Computed values

Within HSE, perovskite KMgF3 is found to have a calculated least direct gap of 9.91 eV. Y3In5O12 (Ia-3d) was studied in HSE, where its calculated least direct gap equals 3.46 eV.